Simulation summary

## face-centered cubic Pt, Mo_{Pt} defect, 1/27 substitution
optB86b-vdW results
DOS within ~0.4 eV of EF: 1.365 states/eV per atom

## V5B2C (space group I4/mcm), Ti substituting for V (8-fold site), 5% Ti
PBEsol results
DOS within ~0.4 eV of EF: 0.531 states/eV per atom

## cubic NiCd₃ (space group Pm3̄m)
PBEsol results
DOS within ~0.4 eV of EF: 0.449 states/eV per atom

## tetragonal V₅Rh₄Pd (space group P4/mmm), Ni_{Rh} defect (site 1 of 2), Ni doping level: 12.5%
HSE06 results
DOS within ~0.4 eV of EF: 0.738 states/eV per atom

## hexagonal Zr₃Nb₂Ge₃ (space group P6₃/mcm), Ga_{Ge} defect, 1/12 substitution
PBEsol results
DOS within ~0.4 eV of EF: 0.586 states/eV per atom

## Pt3Cu5 (space group Cmmm), neutral Pt vacancy (next to 10 Cu and 2 Pt), 32-atom cell
PBEsol results
DOS within ~0.4 eV of EF: 0.681 states/eV per atom

## CaYNi2As2 (space group P-3m1)
LDA results
DOS within ~0.4 eV of EF: 0.625 states/eV per atom

## orthorhombic WMoC₂ (space group Imm2)
HSE03 results
DOS within ~0.4 eV of EF: 0.150 states/eV per atom

## rhombohedral Cu₂Ti₃CrS₈ (space group R3̄m), Sb_{S} defect (next to 1 Cu and 3 Ti), 1/16 substitution
HSE06 results
remark: not the ground state
DOS within ~0.4 eV of EF: 0.176 states/eV per atom
max. atomic spin moment ms: 2.988 μ_B

## monoclinic Pd₄Au₃ (space group C2/m)
r²SCAN results
DOS within ~0.4 eV of EF: 1.064 states/eV per atom

## tetragonal Nb₂Ru (space group I4/mmm), neutral V_{Nb} defect, simulation box of 27 atoms
r²SCAN results
remark: doubtful
DOS within ~0.4 eV of EF: 0.690 states/eV per atom

## cubic MgRh₂Si (space group Fm3̄m)
PBEsol results
remark: doubtful
DOS within ~0.4 eV of EF: 0.358 states/eV per atom

## V₂Te₃, Bi_{Te} defect (site 1 of 3) in a sheet, Bi doping level: 5.56%
optB88-vdW results
DOS within ~0.4 eV of EF: 0.633 states/eV per atom

## cubic Zr₆RhSn (space group Pm3̄)
r²SCAN results
DOS within ~0.4 eV of EF: 1.087 states/eV per atom

## triclinic NbMoS₃Se (space group P1)
GFN1-xTB (tight binding) results
DOS within ~0.4 eV of EF: 0.645 states/eV per atom

## TiIr2In (space group I4/mmm), neutral N interstitial, 32-atom cell
r²SCAN results
DOS within ~0.4 eV of EF: 0.325 states/eV per atom